Calculated properties

(diisopropylamino)silane adsorbed on clean (111) facet of Cu (supercell area of 0.88 nm²) was studied in r²SCAN+rVV10, where its shortest distance from the molecule's Si to the surface's Cu equals 2.34 Å, its shortest distance from the molecule's H to the surface's Cu equals 1.61 Å, its maximum Si-H bond strain in the molecule on adsorption equals 13 % and its Bader net charge of the adsorbate equals -0.08 e.